Compound & Theory & Remark & Thermochemical threshold energy at 0 K [eV] \\
\hline
the gas-phase dissociative ionization e⁻ + LaCl3(PMe3) → LaCl2(PMe3) + Cl⁺ + 2 e⁻ & PBE0-D3(BJ)//ωB97X-D3(BJ) & not checked against measurements & 18.52 \\